Computed values

An O atom (bonded to 1 In, 1 Ga and 1 Zn; 1.85 Å from the defect) at interstitial H (charge -1; as a hydroxyl; nearest metals Ga at 2.5 Å, Zn at 2.6 Å, Zn at 2.6 Å, In at 2.6 Å and Zn at 2.7 Å) in a-InGaZnO (In:Ga:Zn = 1:1:4) was studied in r2SCAN (remark: not checked against measurements; a learned potential made the glass; it may ionize in a larger cell; metals trap two of the electrons, and in HSE06 such forms are almost never as stable as charge +1; without the cell's charged background, about 0.2 eV higher per unit of positive charge; with the core hole its sign may differ), where its initial-state O 1s binding-energy shift (relative to its element's mean in the defect-free film) equals 0.23 eV and its initial-state O 1s binding-energy shift (relative to the same atom without the defect) equals 0.26 eV.

Within r2SCAN, an O atom (bonded to 3 In and 1 Zn; to 3 In without the defect; 2.26 Å from the defect) at an O vacancy (charge +2; the missing O was bonded to 2 In and 1 Zn; nearest metals In at 2.1 Å, Zn at 2.2 Å, In at 2.6 Å, In at 3.3 Å and In at 3.4 Å) in amorphous In-Ga-Zn oxide (In:Ga:Zn = 10:1:1) (remark: not checked against measurements; a learned potential made the glass; without the cell's charged background, about 0.2 eV higher per unit of positive charge; with the core hole its sign may differ) is found to have an initial-state O 1s binding-energy shift (relative to its element's mean in the defect-free film) of 0.14 eV and an initial-state O 1s binding-energy shift (relative to the same atom without the defect) of 0.57 eV.

Within r2SCAN, an O atom (bonded to 2 In and 1 Ga; 3.82 Å from the defect) at interstitial H (charge +1; as a hydroxyl; nearest metals In at 2.5 Å, In at 2.5 Å, Zn at 2.6 Å, In at 2.7 Å and In at 2.7 Å) in low-density a-InGaZnO4 (ρ = 4.75 g/cm³) (remark: not checked against measurements; a learned potential made the glass; without the cell's charged background, about 0.2 eV higher per unit of positive charge; with the core hole its sign may differ) is found to have an initial-state O 1s binding-energy shift (relative to its element's mean in the defect-free film) of 0.11 eV and an initial-state O 1s binding-energy shift (relative to the same atom without the defect) of 0.22 eV.

Within r2SCAN, an O atom (of a hydroxyl; neighbours In at 2.13 Å (which has 5 O), In at 2.37 Å (5 O), In at 2.45 Å (6 O); H at 0.980 Å; 0.98 Å from the defect) at interstitial H (charge -1; as a hydroxyl; nearest metals In at 2.4 Å, Zn at 2.5 Å, In at 2.5 Å, In at 2.8 Å and In at 2.9 Å) in a-InGaZnO (In:Ga:Zn = 4:1:1) (remark: not checked against measurements; a learned potential made the glass; metals trap two of the electrons, and in HSE06 such forms are almost never as stable as charge +1; includes a lasting rearrangement of the glass; without the cell's charged background, about 0.2 eV higher per unit of positive charge; with the core hole its sign may differ) is found to have an initial-state O 1s binding-energy shift (relative to its element's mean in the defect-free film) of 0.65 eV and an initial-state O 1s binding-energy shift (relative to the same atom without the defect) of 0.23 eV.

An O atom (neighbours Zn at 1.94 Å (which has 4 O), In at 2.08 Å (5 O), In at 2.13 Å (5 O); 2.63 Å from the defect) at an O vacancy holding two H (charge 0; as two H on metals; the missing O was bonded to 4 In; nearest metals In at 1.9 Å, In at 2.2 Å, In at 2.4 Å, In at 2.4 Å and Ga at 3.4 Å) in a-InGaZnO (In:Ga:Zn = 3:1:2) was studied in r2SCAN (remark: not checked against measurements; a learned potential made the glass; with the core hole its sign may differ), where its initial-state O 1s binding-energy shift (relative to its element's mean in the defect-free film) equals -0.48 eV and its initial-state O 1s binding-energy shift (relative to the same atom without the defect) equals -0.60 eV.

Within r2SCAN, an O atom (bonded to 2 In and 1 Ga; 2.76 Å from the defect) at an O vacancy holding one H (charge -1; as H on metal; the missing O was bonded to 3 In and 1 Ga; nearest metals In at 1.8 Å, In at 2.4 Å, Ga at 2.6 Å, In at 3.5 Å and In at 3.6 Å) in a-InGaZnO (In:Ga:Zn = 2:1:1) (remark: not checked against measurements; a learned potential made the glass; it may ionize in a larger cell; metals trap two of the electrons, and in HSE06 such forms are almost never as stable as charge +1; includes a lasting rearrangement of the glass; without the cell's charged background, about 0.2 eV higher per unit of positive charge; with the core hole its sign may differ) is found to have an initial-state O 1s binding-energy shift (relative to its element's mean in the defect-free film) of -0.08 eV and an initial-state O 1s binding-energy shift (relative to the same atom without the defect) of -0.01 eV.

An O atom (bonded to 1 In, 1 Ga and 2 Zn; 2.75 Å from the defect) at an O vacancy holding one H (charge +1; as H on metal; the missing O was bonded to 1 In and 2 Ga; nearest metals Ga at 1.8 Å, In at 2.2 Å, Ga at 2.9 Å, Ga at 3.4 Å and Ga at 3.6 Å) in a-InGaZnO (In:Ga:Zn = 2:3:1) was studied in r2SCAN (remark: not checked against measurements; a learned potential made the glass; includes a lasting rearrangement of the glass; without the cell's charged background, about 0.2 eV higher per unit of positive charge; with the core hole its sign may differ), where its initial-state O 1s binding-energy shift (relative to its element's mean in the defect-free film) equals 0.11 eV and its initial-state O 1s binding-energy shift (relative to the same atom without the defect) equals -0.08 eV.

Within r2SCAN, an O atom (bonded to 3 Ga; 3.62 Å from the defect) (the higher in shift of 2 such) at interstitial H (charge -1; as a hydroxyl; nearest metals Ga at 2.4 Å, Ga at 2.7 Å, Ga at 2.8 Å, Ga at 2.9 Å and Ga at 3.1 Å) in amorphous Ga2O3 (remark: not checked against measurements; a learned potential made the glass; metals trap two of the electrons, and in HSE06 such forms are almost never as stable as charge +1; without the cell's charged background, about 0.2 eV higher per unit of positive charge; with the core hole its sign may differ) is found to have an initial-state O 1s binding-energy shift (relative to its element's mean in the defect-free film) of 0.16 eV and an initial-state O 1s binding-energy shift (relative to the same atom without the defect) of -0.05 eV.

An O atom (bonded to 1 Ga and 3 Zn; 2.61 Å from the defect) at an O vacancy holding one H (charge +1; as H on metal; the missing O was bonded to 1 Ga and 3 Zn; nearest metals Ga at 1.8 Å, Zn at 1.9 Å, Zn at 2.4 Å, Zn at 3.0 Å and Zn at 3.2 Å) in amorphous Ga-Zn oxide (Ga:Zn = 1:2) was studied in r2SCAN (remark: not checked against measurements; a learned potential made the glass; without the cell's charged background, about 0.2 eV higher per unit of positive charge; with the core hole its sign may differ), where its initial-state O 1s binding-energy shift (relative to its element's mean in the defect-free film) equals 0.35 eV and its initial-state O 1s binding-energy shift (relative to the same atom without the defect) equals 0.18 eV.

Within r2SCAN, an O atom (bonded to 1 In and 3 Zn; 2.79 Å from the defect) at an O vacancy holding one H (charge +1; as H on metal; the missing O was bonded to 1 In and 3 Zn; nearest metals Zn at 1.9 Å, Zn at 2.0 Å, In at 2.4 Å, Zn at 2.8 Å and Zn at 3.1 Å) in indium zinc oxide (amorphous, 1 In per 5 Zn) (remark: not checked against measurements; a learned potential made the glass; without the cell's charged background, about 0.2 eV higher per unit of positive charge; with the core hole its sign may differ) is found to have an initial-state O 1s binding-energy shift (relative to its element's mean in the defect-free film) of 0.14 eV and an initial-state O 1s binding-energy shift (relative to the same atom without the defect) of 0.25 eV.

An O atom (bonded to 4 Zn; 3.35 Å from the defect) at an O vacancy holding one H (charge +1; as H on metal; the missing O was bonded to 3 In and 1 Zn; nearest metals Zn at 1.9 Å, In at 2.2 Å, In at 2.6 Å, In at 2.7 Å and Zn at 2.7 Å) in amorphous In-Zn oxide (In:Zn = 1:1) was studied in r2SCAN (remark: not checked against measurements; a learned potential made the glass; without the cell's charged background, about 0.2 eV higher per unit of positive charge; with the core hole its sign may differ), where its initial-state O 1s binding-energy shift (relative to its element's mean in the defect-free film) equals -0.18 eV and its initial-state O 1s binding-energy shift (relative to the same atom without the defect) equals 0.10 eV.

An O atom (bonded to 2 In and 2 Ga; 3.11 Å from the defect) at an O vacancy holding two H (charge +2; as one H on metal and a hydroxyl; the missing O was bonded to 1 In and 2 Ga; nearest metals In at 2.0 Å, Ga at 2.2 Å, Ga at 2.2 Å, Ga at 3.2 Å and In at 3.3 Å) in indium gallium oxide (amorphous, 1 In per 1 Ga) was studied in r2SCAN (remark: not checked against measurements; a learned potential made the glass; the structure isn't a minimum in HSE06; without the cell's charged background, about 0.2 eV higher per unit of positive charge; with the core hole its sign may differ), where its initial-state O 1s binding-energy shift (relative to its element's mean in the defect-free film) equals 0.34 eV and its initial-state O 1s binding-energy shift (relative to the same atom without the defect) equals 0.37 eV.

Within r2SCAN, an O atom (bonded to 2 Ga and 1 Zn; 3.89 Å from the defect) at an O vacancy holding two H (charge 0; as two H on metals; the missing O was bonded to 3 Ga; nearest metals Ga at 1.6 Å, Ga at 2.0 Å, Ga at 2.1 Å, Ga at 3.5 Å and Ga at 3.5 Å) in gallium zinc oxide (amorphous, 5 Ga per 1 Zn) (remark: not checked against measurements; a learned potential made the glass; with the core hole its sign may differ) is found to have an initial-state O 1s binding-energy shift (relative to its element's mean in the defect-free film) of -0.25 eV and an initial-state O 1s binding-energy shift (relative to the same atom without the defect) of -0.14 eV.

Within r2SCAN, an O atom (bonded to 3 In; 1.83 Å from the defect) at interstitial H (charge +1; as a hydroxyl; nearest metals Zn at 2.5 Å, Zn at 2.5 Å, In at 2.7 Å, In at 2.9 Å and Zn at 3.1 Å) in indium zinc oxide (amorphous, 1 In per 2 Zn) (remark: not checked against measurements; a learned potential made the glass; includes a lasting rearrangement of the glass; without the cell's charged background, about 0.2 eV higher per unit of positive charge; with the core hole its sign may differ) is found to have an initial-state O 1s binding-energy shift (relative to its element's mean in the defect-free film) of 0.35 eV and an initial-state O 1s binding-energy shift (relative to the same atom without the defect) of 0.18 eV.

An O vacancy holding one H (charge -1; with two electrons trapped on metals) in a-InGaZnO (In:Ga:Zn = 1:1:2) was studied in r2SCAN (remark: not checked against measurements; a learned potential made the glass; without the cell's charged background, about 0.2 eV higher per unit of positive charge; with the core hole its sign may differ; most sites may ionize in a larger cell; most sites include a lasting rearrangement of the glass; most sites are probably less stable than at charge +1), where its initial-state O 1s binding-energy shift (averaged over the O within 4 Å of the defect, relative to the same atoms without it, mean over 13 sites) equals -0.02 eV, its initial-state O 1s binding-energy shift (averaged over the O within 4 Å of the defect, relative to the same atoms without it, lowest of 13 sites) equals -0.19 eV and its initial-state O 1s binding-energy shift (averaged over the O within 4 Å of the defect, relative to the same atoms without it, highest of 13 sites) equals 0.18 eV.

Within r2SCAN, an O atom (bonded to 3 In; 3.50 Å from the defect) at an O vacancy (charge 0; the missing O was bonded to 3 In and 1 Zn; nearest metals In at 1.8 Å, Zn at 2.4 Å, In at 2.6 Å, In at 2.7 Å and In at 3.0 Å) in indium zinc oxide (amorphous, 5 In per 1 Zn) (remark: not checked against measurements; a learned potential made the glass; it may ionize in a larger cell; with the core hole its sign may differ) is found to have an initial-state O 1s binding-energy shift (relative to its element's mean in the defect-free film) of 0.49 eV and an initial-state O 1s binding-energy shift (relative to the same atom without the defect) of 0.14 eV.

An O atom (bonded to 4 Zn; 3.21 Å from the defect) at interstitial H (charge -1; as a hydroxyl; nearest metals Zn at 2.2 Å, Ga at 2.3 Å, Zn at 2.5 Å, Zn at 2.6 Å and Zn at 2.7 Å) in gallium zinc oxide (amorphous, 1 Ga per 5 Zn) was studied in r2SCAN (remark: not checked against measurements; a learned potential made the glass; metals trap two of the electrons, and in HSE06 such forms are almost never as stable as charge +1; includes a lasting rearrangement of the glass; without the cell's charged background, about 0.2 eV higher per unit of positive charge; with the core hole its sign may differ), where its initial-state O 1s binding-energy shift (relative to its element's mean in the defect-free film) equals -0.05 eV and its initial-state O 1s binding-energy shift (relative to the same atom without the defect) equals -0.01 eV.

An O atom (bonded to 4 In; 3.97 Å from the defect) at an O vacancy holding one H (charge -1; as H on metal; the missing O was bonded to 1 In, 1 Ga and 2 Zn; nearest metals In at 1.4 Å, In at 2.1 Å, In at 2.1 Å, Zn at 3.0 Å and Ga at 3.4 Å) in a-InGaZnO (In:Ga:Zn = 4:2:3) was studied in r2SCAN (remark: not checked against measurements; a learned potential made the glass; metals trap two of the electrons, and in HSE06 such forms are almost never as stable as charge +1; without the cell's charged background, about 0.2 eV higher per unit of positive charge; with the core hole its sign may differ), where its initial-state O 1s binding-energy shift (relative to its element's mean in the defect-free film) equals -0.16 eV and its initial-state O 1s binding-energy shift (relative to the same atom without the defect) equals -0.15 eV.

Within r2SCAN, an O atom (bonded to 2 Ga and 2 Zn; to 2 Ga and 1 Zn without the defect; 2.35 Å from the defect) at an O vacancy holding one H (charge -1; as H on metal; the missing O was bonded to 3 Ga; nearest metals Ga at 1.4 Å, Zn at 2.0 Å, Ga at 2.3 Å, Zn at 3.0 Å and Ga at 3.2 Å) in amorphous In-Ga-Zn oxide (In:Ga:Zn = 1:2:1) (remark: not checked against measurements; a learned potential made the glass; metals trap two of the electrons, and in HSE06 such forms are almost never as stable as charge +1; without the cell's charged background, about 0.2 eV higher per unit of positive charge; with the core hole its sign may differ) is found to have an initial-state O 1s binding-energy shift (relative to its element's mean in the defect-free film) of -0.31 eV and an initial-state O 1s binding-energy shift (relative to the same atom without the defect) of -0.42 eV.

Within r2SCAN, an O atom (bonded to 2 In and 1 Ga; to 3 In and 1 Ga without the defect; 3.43 Å from the defect) at interstitial H (charge -1; as H on metal; nearest metals In at 1.8 Å, In at 2.0 Å, Ga at 2.4 Å, In at 2.9 Å and In at 3.5 Å) in indium gallium oxide (amorphous, 3 In per 1 Ga) (remark: not checked against measurements; a learned potential made the glass; usually not the lowest form at this charge; includes a lasting rearrangement of the glass; without the cell's charged background, about 0.2 eV higher per unit of positive charge; with the core hole its sign may differ) is found to have an initial-state O 1s binding-energy shift (relative to its element's mean in the defect-free film) of -0.01 eV and an initial-state O 1s binding-energy shift (relative to the same atom without the defect) of -0.53 eV.

An O atom (bonded to 1 Ga and 3 Zn; 3.47 Å from the defect) at interstitial H (charge +1; as a hydroxyl; nearest metals Ga at 2.4 Å, Zn at 2.5 Å, Zn at 2.8 Å, Zn at 2.9 Å and Zn at 2.9 Å) in a-InGaZnO (In:Ga:Zn = 1:3:2) was studied in r2SCAN (remark: not checked against measurements; a learned potential made the glass; without the cell's charged background, about 0.2 eV higher per unit of positive charge; with the core hole its sign may differ), where its initial-state O 1s binding-energy shift (relative to its element's mean in the defect-free film) equals 0.10 eV and its initial-state O 1s binding-energy shift (relative to the same atom without the defect) equals 0.04 eV.

Within r2SCAN, an O atom (bonded to 2 In and 1 Ga; 3.62 Å from the defect) at interstitial H (charge +1; as a hydroxyl; nearest metals In at 2.5 Å, In at 2.7 Å, In at 2.7 Å, In at 2.9 Å and Ga at 2.9 Å) in a-InGaZnO (In:Ga:Zn = 3:2:1) (remark: not checked against measurements; a learned potential made the glass; without the cell's charged background, about 0.2 eV higher per unit of positive charge; with the core hole its sign may differ) is found to have an initial-state O 1s binding-energy shift (relative to its element's mean in the defect-free film) of 0.12 eV and an initial-state O 1s binding-energy shift (relative to the same atom without the defect) of 0.01 eV.

The model's only O atom bonded to two In, one Ga and one Hf in the amorphous InGaZnO4 in a stack of a-HfO2 on a-InGaZnO4 was studied in PBEsol on HSE06 geometries (remark: atoms' shifts narrowly missed their lab check; one small model of the interface), where its initial-state O 1s binding-energy shift (relative to the mean line inside the amorphous InGaZnO4) equals -0.27 eV.

An O atom (bonded to 1 In, 1 Ga and 1 Zn; 3.11 Å from the defect) at an O vacancy (charge +2; the missing O was bonded to 1 In, 1 Ga and 2 Zn; nearest metals Zn at 2.0 Å, Ga at 2.1 Å, In at 2.3 Å, Zn at 2.8 Å and Zn at 3.0 Å) in a-InGaZnO (In:Ga:Zn = 5:1:6) was studied in r2SCAN (remark: not checked against measurements; a learned potential made the glass; without the cell's charged background, about 0.2 eV higher per unit of positive charge; with the core hole its sign may differ), where its initial-state O 1s binding-energy shift (relative to its element's mean in the defect-free film) equals 0.17 eV and its initial-state O 1s binding-energy shift (relative to the same atom without the defect) equals 0.37 eV.

An O atom (neighbours Ga at 1.86 Å (which has 4 O), Ga at 1.91 Å (5 O), Ga at 1.98 Å (4 O); 2.23 Å from the defect) at an O vacancy holding one H (charge +1; as H on metal; the missing O was bonded to 3 Ga; nearest metals Ga at 1.8 Å, Ga at 2.0 Å, Ga at 2.3 Å, Zn at 3.2 Å and Ga at 3.3 Å) in gallium zinc oxide (amorphous, 2 Ga per 1 Zn) was studied in r2SCAN (remark: not checked against measurements; a learned potential made the glass; without the cell's charged background, about 0.2 eV higher per unit of positive charge; with the core hole its sign may differ), where its initial-state O 1s binding-energy shift (relative to its element's mean in the defect-free film) equals 0.67 eV and its initial-state O 1s binding-energy shift (relative to the same atom without the defect) equals 0.80 eV.

Within r2SCAN, an O atom (bonded to 3 Ga; 3.92 Å from the defect) at interstitial H (charge +1; as a hydroxyl; nearest metals Ga at 2.4 Å, Ga at 2.5 Å, In at 2.6 Å, In at 2.9 Å and In at 3.1 Å) in indium gallium oxide (amorphous, 1 In per 2 Ga) (remark: not checked against measurements; a learned potential made the glass; without the cell's charged background, about 0.2 eV higher per unit of positive charge; with the core hole its sign may differ) is found to have an initial-state O 1s binding-energy shift (relative to its element's mean in the defect-free film) of 0.03 eV and an initial-state O 1s binding-energy shift (relative to the same atom without the defect) of 0.08 eV.

An O atom (bonded to 1 In, 1 Ga and 2 Zn; 2.79 Å from the defect) at an O vacancy holding two H (charge 0; as two H on metals; the missing O was bonded to 1 In, 1 Ga and 2 Zn; nearest metals Ga at 1.9 Å, Zn at 2.1 Å, Zn at 2.1 Å, In at 2.4 Å and Zn at 3.3 Å) in amorphous In-Ga-Zn oxide (In:Ga:Zn = 2:1:3) was studied in r2SCAN (remark: not checked against measurements; a learned potential made the glass; with the core hole its sign may differ), where its initial-state O 1s binding-energy shift (relative to its element's mean in the defect-free film) equals 0.64 eV and its initial-state O 1s binding-energy shift (relative to the same atom without the defect) equals 0.16 eV.

An O atom (bonded to 1 In and 3 Zn; 3.07 Å from the defect) at interstitial H (charge -1; as H on metal; nearest metals Zn at 1.6 Å, Zn at 1.8 Å, Zn at 1.8 Å, Zn at 2.5 Å and Zn at 3.3 Å) in indium zinc oxide (amorphous, 1 In per 3 Zn) was studied in r2SCAN (remark: not checked against measurements; a learned potential made the glass; usually not the lowest form at this charge; without the cell's charged background, about 0.2 eV higher per unit of positive charge; with the core hole its sign may differ), where its initial-state O 1s binding-energy shift (relative to its element's mean in the defect-free film) equals -0.10 eV and its initial-state O 1s binding-energy shift (relative to the same atom without the defect) equals -0.03 eV.

Within r2SCAN, an O atom (bonded to 3 In; 3.50 Å from the defect) at interstitial H (charge -1; as a hydroxyl; nearest metals Zn at 2.6 Å, In at 2.7 Å, In at 2.8 Å, Zn at 2.9 Å and In at 3.1 Å) in indium zinc oxide (amorphous, 2 In per 1 Zn) (remark: not checked against measurements; a learned potential made the glass; it may ionize in a larger cell; metals trap two of the electrons, and in HSE06 such forms are almost never as stable as charge +1; without the cell's charged background, about 0.2 eV higher per unit of positive charge; with the core hole its sign may differ) is found to have an initial-state O 1s binding-energy shift (relative to its element's mean in the defect-free film) of -0.22 eV and an initial-state O 1s binding-energy shift (relative to the same atom without the defect) of -0.03 eV.